crystal  system  method  remark  ΔΦ [eV]
bare Cu(100)  ordered monolayer of the thiol C10H5F17S (R-SH → RS* + ½ H2, R = 1H,1H,2H,2H-perfluorodecyl), 2.63 molecules per nm², 1 per cell  optB88-vdW on rev-vdW-DF2 geometries  this kind of calculation missed its lab check; without the metal adatoms that real thiolates bind; such changes were mostly too negative; noisy by about 0.05 eV  -0.90